{"formula": "rutile hafnium oxide", "case": "Hf self-interstitial", "xc": "r2SCAN with HSE06 band edges", "remark": "further charges may be stable", "trap level Et − Ev (1-/4-) [eV]": 5.18, "trap depth Ec − Et (1-/4-) [eV]": 0.46}
{"formula": "Mg3Nb2O8", "sg": "Cmce", "case": "Nb-site W", "xc": "r2SCAN with HSE06 band edges", "trap level Et − Ev (1+/0) [eV]": 4.53, "trap depth Ec − Et (1+/0) [eV]": 1.58, "trap level Et − Ev (0/1-) [eV]": 5.30, "trap depth Ec − Et (0/1-) [eV]": 0.81, "trap level Et − Ev (1-/2-) [eV]": 5.94, "trap depth Ec − Et (1-/2-) [eV]": 0.17}